Calculated properties

With transition-state theory on r2SCAN+rVV10, we obtain for the ligand transfer F* + AlCl(CH3)2 → Cl* + AlF(CH3)2, which hands Cl to the added Zr atom (originally bonded to 6 F) on β-ZrF4(100) with one extra ZrF4 unit (surface area of 1.54 nm² per cell) (remark: this method missed its lab check on barriers; a higher saddle may lie on the way; a lower path may exist; the products lie above the transition state; the saddle may be that of another motion) a log10 of the kinetic constant in s⁻¹ for the adsorbed molecule passing over the barrier at 150 °C of 7.9, a log10 of the kinetic constant in s⁻¹ for the adsorbed molecule passing over the barrier at 250 °C of 8.9 and a log10 of the kinetic constant in s⁻¹ for the adsorbed molecule passing over the barrier at 350 °C of 9.5.